Computed values

LaSbO4 in I41/a was studied in DFT (r2SCAN), where its cell length a equals 5.425 Å, its c-axis lattice parameter equals 11.72 Å, its crystal density equals 6.250 g/cm^3 and its nearest-neighbor distance averaged over all atoms equals 1.991 Å.